amorphous Al<sub>2</sub>O<sub>3</sub> on an amorphous InGaZnO<sub>4</sub> substrate, Al atom (bonded to 3 O at 1.78 to 1.79 Å and 2 F at 1.88 to 1.92 Å; bonded to the added F; 3.6 Å into the amorphous Al2O3 from the interface) at an O vacancy with added 2 F (charge 0; 2.3 Å into the amorphous Al2O3 from the interface) in a stack by PBEsol ΔSCF on HSE06 geometries (remark: atoms' shifts narrowly missed their lab check; one small model of the interface; the frozen core made Al's shifts 12% off in test molecules) -> E<sub>B</sub> − ⟨E<sub>B</sub>⟩ for Al 2p (average taken inside the amorphous Al<sub>2</sub>O<sub>3</sub> without the defect) 0.54 eV, ΔE<sub>init</sub>(Al 2p) relative to the mean binding energy inside defect-free a-Al<sub>2</sub>O<sub>3</sub> 0.38 eV, screening contribution to the Al 2p binding-energy shift with respect to the average inside the a-Al<sub>2</sub>O<sub>3</sub> without the defect 0.16 eV